According to LAK on r2SCAN geometries, an O atom (bonded to 2 In and 1 Ga; 3.40 Å from the defect) at interstitial H (charge +1; as a hydroxyl; nearest metals In at 2.4 Å, In at 2.4 Å, In at 2.7 Å, Ga at 2.7 Å and Ga at 2.9 Å) in a-InGaO (In:Ga = 2:1) (remark: such values missed their lab check; a learned potential made the glass) has a ¹⁷O C_Q of 4.78 MHz.